Computed values

| Compound | Symmetry | Case | Functional | Volume in PBE [Å³ per atom] | Formation energy in PBE [eV per atom] |
|---|---|---|---|---|---|
| MgZr2Ni2 | P4/mbm | compare: mixture | GGA-PBE | 17.35 | -0.394 |
| AgHgAsTe3 | Cc | compare: mixture | GGA-PBE | 32.08 | -0.058 |
| ZrTa2ReOs2 | P4/mmm | compare: mixture | GGA-PBE | 16.73 | -0.402 |
| Ta11W3Pt2Se2 | P4mm | compare: mixture | GGA-PBE | 18.27 | -0.319 |